Simulation summary

Within DFT (LDA), the zirconium iron silicide ZrFe6Si6 [Cmmm, #65] is found to have an electronic density of states near the Fermi level (within about 0.4 eV) of 1.196 states/eV per atom and a maximum spin magnetic moment on a single atom of 1.037 μB.
Within WC, the tantalum tungsten nitride Ta5WN6 [Pmm2, #25] is found to have an electronic density of states near the Fermi level (within about 0.4 eV) of 0.206 states/eV per atom.
Within DFT (PBE), CuGaSTe [Aem2, #39] is found to have an electronic density of states near the Fermi level (within about 0.4 eV) of 0.110 states/eV per atom.
Within DFT (PBEsol), the Ta-W compound TaW3 [R-3m, #166] is found to have an electronic density of states near the Fermi level (within about 0.4 eV) of 1.034 states/eV per atom.
Within LAK, Mg5Hg [P2/m] is found to have an electronic density of states near the Fermi level (within about 0.4 eV) of 0.310 states/eV per atom.
the Nb-W-Al compound NbWAl10 [P312, #149] was studied in DFT (PBE) (remark: doubtful), where its electronic density of states near the Fermi level (within about 0.4 eV) equals 0.298 states/eV per atom.
Within DFT (PBE), Hg6S5Se [P-3m1, #164] (remark: doubtful) is found to have an electronic density of states near the Fermi level (within about 0.4 eV) of 0.312 states/eV per atom.
Within DFT (r2SCAN), Ni2PAsS2 [P21] is found to have an electronic density of states near the Fermi level (within about 0.4 eV) of 0.492 states/eV per atom.
Ge2Si5C5 [P3m1] (at 0.5 GPa) was studied in rev-vdW-DF2, where its electronic density of states near the Fermi level (within about 0.4 eV) equals 0.212 states/eV per atom.
W5GeSi9 [Fmm2] was studied in rev-vdW-DF2 (remark: doubtful: the average over energy may be far from the value at the Fermi level itself, and can even change the other way), where its electronic density of states near the Fermi level (within about 0.4 eV) equals 0.156 states/eV per atom.
Within DFT (PBE), Sn3Si7C2 [P3m1, #156] (at 4 GPa) is found to have an electronic density of states near the Fermi level (within about 0.4 eV) of 0.200 states/eV per atom.
Within DFT (PBEsol), Mo6SbS8 [R-3] is found to have an electronic density of states near the Fermi level (within about 0.4 eV) of 0.388 states/eV per atom.